Computed values

formula  functional  result
P21/m TiS3(001) on P2/c ScNbO4(010)  r²SCAN+rVV10  interface separation energy 0.34 J m-2; shortest interfacial contact distance 3.00 Å; interface dipole -0.33 eV
Pnma NiSi(001) on Fm-3m ScAs(100)  r²SCAN+rVV10  interface separation energy 1.55 J m-2; shortest interfacial contact distance 2.38 Å; work function of NiSi minus that of ScAs 0.20 eV
P21/c La2Si2O7(001) on P-31m SrSb2O6(11-20)  r²SCAN+rVV10  interface separation energy 1.62 J m-2; shortest interfacial contact distance 1.99 Å; interface dipole -0.68 eV
I4/m Ga2Te5(121) on Pm-3m ScF3(100)  r²SCAN+rVV10  interface separation energy 0.39 J m-2; shortest interfacial contact distance 1.96 Å; interface dipole -0.42 eV